Calculated properties

| crystal | space group | case | experimental value | functional | remark | result |
|---|---|---|---|---|---|---|
| cobalt (Co) | #227 | - | Co (P63/mmc): Poisson's ratio 0.3, longitudinal speed of sound 5.73 km/s (298 K) | PBEsol | doubtful | Poisson's ratio (Hill average) 0.315; longitudinal speed of sound in a polycrystal 6.193 km/s |
| Si₅C₃ | #6 | at 12 GPa | - | r2SCAN | - | calculated band gap 0.00 eV |
| Ga₃AlN₃P | #156 | - | - | PBEsol | - | energy of formation -0.58 eV/atom |
| AlB₇N₈ | #35 | -2% uniaxial strain along [001] | - | PET-OMat-S+D3(BJ) (machine-learned potential) | - | energy relative to the unstrained cell 8.131 meV/atom; uniaxial stress, positive in tension -13.93 GPa |
| MgAgAs-type HoAuSn | - | - | - | PBEsol | - | density of states within about 0.2 eV of the Fermi level 2.039 states/eV per atom; mean Fermi velocity 0.942 10⁵ m/s; spin polarisation near the Fermi level -86.67 %; largest spin moment on one atom 3.575 μB |
| W2S3Se | P-3m1 | - | - | rev-vdW-DF2 | doubtful: it includes the strain energy of another functional's geometry | energy of formation -0.91 eV/atom |
| Mo3VSe4Te4 | Cm | -0.5% uniaxial strain along [100] | - | rev-vdW-DF2 | - | volume 22.6 Å³/atom |
| TaW | #65 | -3.6% biaxial strain in the (100) plane, other dimensions held | - | PBEsol | without LO-TO splitting | top optical phonon 236 cm-1 |